Computed values

r²SCAN+rVV10 with HSE06 band edges predicts that Hf-terminated SrHfO<sub>3</sub>(101) (orthorhombic perovskite type) with a NiAl(110) overlayer has a Schottky barrier Φ<sub>n</sub> of 2.69 eV.